Calculated properties

- monoclinic C8H40N4O16P4 [P21/c]: r2SCAN+SOC VB spin splitting 0.00 meV, coefficient α of the SOC-induced valence-band spin splitting 0.00 eV Å, conduction-band spin splitting 0.00 meV, linear spin-splitting coefficient of the conduction band 0.00 eV Å
- Tl2AgVS4 [C2/c]: r2SCAN+rVV10 shortest V–S distance 2.16 angstrom, shortest Ag–S distance 2.52 angstrom, shortest Tl–S distance 3.07 angstrom